Mg3Cd2O5(0 1 0) (space group Immm, no. 71), 4.4 Å thin film by DFT (PBEsol) => calculated minimum direct band gap 1.749 eV
Si2GeC (space group P-4m2, no. 115), neutral C_{Si} center, 32 atoms/cell by DFT (PBEsol) => max. displacement of host atoms 0.361 Å